When MgZnO2 [P4/nmm] (P = 3 GPa) is calculated with DFT (r2SCAN), the cell volume per atom is 9 Å3/atom. When PbSnS2 [R-3m] (+1% (0001) biaxial strain) is calculated with DFT (r2SCAN), the cell volume per atom is 26 Å3/atom.